tetragonal-phase (P4mm) BaTiO3(001) with RuO2-terminated SrRuO3(001) top and bottom contacts shorted together (17 cation planes thick, ending in BaO, cubic perovskite SrRuO3 strained to fit the film, abrupt single-domain model, planes counted from the interface that the polarization points away from) was studied in r2SCAN+rVV10 (remark: not checked against measurements), where its mean QTAIM charge of the cations in cation plane 1 equals 1.57 e, its mean QTAIM charge of the cations in cation plane 2 equals 2.29 e, its mean QTAIM charge of the cations in cation plane 3 equals 1.56 e, its mean QTAIM charge of the cations in cation plane 4 equals 2.30 e, its mean QTAIM charge of the cations in cation plane 5 equals 1.56 e and its mean QTAIM charge of the cations in cation plane 6 equals 2.30 e.
Within r2SCAN+rVV10, a short-circuited TiN(111)/Hf0.5Zr0.5O2(001)/TiN(111) capacitor with a polar Pca2_1 film and Ti-terminated electrodes (8 cation planes thick, ordered alloy, rock-salt TiN strained to fit the film, abrupt single-domain model, polarization counted from cubic fluorite, with 1 O added for each outermost cation at its top interface, polarized away from the top interface, planes counted from the interface that the polarization points away from) (remark: not checked against measurements; the film became distorted at an interface) is found to have a mean QTAIM charge of the cations in cation plane 1 of 2.66 e, a mean QTAIM charge of the cations in cation plane 2 of 2.67 e, a mean QTAIM charge of the cations in cation plane 3 of 2.67 e, a mean QTAIM charge of the cations in cation plane 4 of 2.67 e, a mean QTAIM charge of the cations in cation plane 5 of 2.67 e and a mean QTAIM charge of the cations in cation plane 6 of 2.64 e.